clean Mo(110) vs. amorphous SiO2 with 4.1 OH/nm², initial uptake of (1-ethyl-1,4-cyclohexadiene)(ethylbenzene)ruthenium with no inhibitor, precursor supplied at 10 Pa
functional: transition-state theory on optB88-vdW//r2SCAN+rVV10 (no better than guessing on published processes)
remark: r2SCAN+rVV10 missed its lab check on sticking probabilities; first steps on ideal surfaces, not a film's selectivity; one patch of a glass that a learned potential made; the limits are for a further step that takes 1 s or no time; the reference surface relaxed to a lower form; the slab has a lower form; this approach missed its lab check on selectivity; uptake on Mo(110) may be too high; uptake on SiO2 is rough
lower limit of log_10[R_uptake(Mo(110))/R_uptake(SiO2)] at 250 °C: 0.0
lower limit of log_10[R_uptake(Mo(110))/R_uptake(SiO2)] at 350 °C: 0.0
upper end of the range of log10(rate on Mo(110) / rate on SiO2) for uptake at 250 °C: 4.6
upper end of the range of log10(rate on Mo(110) / rate on SiO2) for uptake at 350 °C: 5.8